Calculations on Au4Si (space group I4/m) with PET-OMAD-S (machine-learned potential) yield an enthalpy of formation of 0.05 eV per atom. Calculations on orthorhombic MnFeCo2Ni4 (space group Pmm2) with GGA-PBEsol yield a lattice parameter a of 3.494 angstrom, a unit-cell parameter b of 3.500 angstrom, a length of lattice vector c of 6.980 angstrom, a density of 9.016 g/cm3 and a mean distance to the closest neighbouring atom of 2.451 angstrom. With GGA-PBEsol, we obtain for trigonal CsGeBiBr6 (space group P312) (remark: without LO-TO splitting) a highest-frequency Γ mode without LO–TO splitting of 176 cm⁻¹. With GGA-PBEsol, we obtain for orthorhombic Zr2N2Te (space group Immm) an atomic volume of 19.2 Å³/atom. With MS2, we obtain for orthorhombic BeHg3SeTe3 (space group Amm2) (at 3 GPa) a strong optical absorption onset E_onset at 10 μm⁻¹ of 1.758 eV, a reflectivity R(λ = 589 nm) of 37.69 %, a refractive index n (λ = 589 nm) of 3.794, an absorption index k at 589 nm of 1.173, a refractive index n (λ = 193 nm) of 1.676 and an absorption index k at 193 nm of 2.265. With WC, we obtain for tetragonal K2TeI6 (space group I4/m) a hole eff. mass (directional harmonic avg.) of 0.955 m₀. With HSE06, we obtain for orthorhombic CaAu5Pb2 (space group Immm) (remark: doubtful: it includes the strain energy of another functional's geometry) an enthalpy of formation of -0.24 eV per atom. With HSE06+D3(BJ), we obtain for triclinic C8H7ClO2Ru (space group P-1) (remark: doubtful: it includes the strain energy of another functional's geometry) an enthalpy of formation of -0.28 eV per atom. Calculations on monoclinic Mn4Pd8MgInBi2 (space group C2/m) with HSE06 yield a calculated electronic band gap of 0.00 eV. Calculations on MoB (space group I41/amd) (+3% uniaxial strain along [001], other dimensions held) with GGA-PBEsol yield a density of states within about 0.2 eV of the Fermi energy of 0.350 states/eV per atom, a total energy per atom referenced to zero strain of 15.39 meV per atom and a uniaxial stress σ (positive in tension) of 15.42 GPa. With r²SCAN, we obtain for orthorhombic Mg3CdF8 (space group Cmmm) (-1.5% biaxial strain in the (100) plane) a calculated electronic band gap of 5.76 eV. With HSE06, we obtain for TaIr (space group Pnma) (remark: doubtful: it relaxed to a cell whose proportions differ from the given one's by over 8%) a calculated electronic band gap of 0.00 eV. Calculations on ZnAu2Ga (space group P63/mmc) (on the lattice of MgAu2Ga) with LDA (VWN) yield a calculated electronic band gap of 0.00 eV. Calculations on monoclinic GaAlN2 (space group Cm) with r²SCAN yield an atomic volume of 10.9 Å³/atom. With HSE06, we obtain for HfFeIr2 (space group P4/mmm) (remark: doubtful: the cell isn't fully relaxed) a transverse wave speed cT in a polycrystalline solid of 1.340 km s⁻¹ and a Debye temperature derived from elastic moduli of 182.4 K. With GGA-PBEsol, we obtain for cubic NiCo2 (space group Fd-3m) a calculated electronic band gap of 0.00 eV.